DFT results

Tc2RbCsF12 [R-3m, #166]
functional: vdW-DF-C09
energy of mixing from CsTcF6 and RbTcF6 in the R-3m structure: 0.679 meV/atom